We ran r2SCAN on a neutral Al-site vacancy in Al7C3N3 (P6_3mc) (aluminum-rich environment, lattice site 2b: x/a = 1/3, y/b = 2/3, z/c = 0.36) and found that its formation energy before geometry optimization is 4.07 eV.
We ran r2SCAN+rVV10 on a learned potential's paths on In migration by the interstitial mechanism in zinc-blende InSb (F-43m) (charge: 3, path: the easiest) and found that its diffusion barrier is 0.65 eV.